We ran MACE-MPA-0 (machine-learned potential) on Y2PdO4 in I4/mmm and found that its formation energy is -2.70 eV/atom.
We ran DFT (PBEsol) on SnSiO4 in P21 (-0.75% uniaxial strain along [001]) (remark: doubtful) and found that its hole mass (harmonic mean over directions) is 5.774 m_e.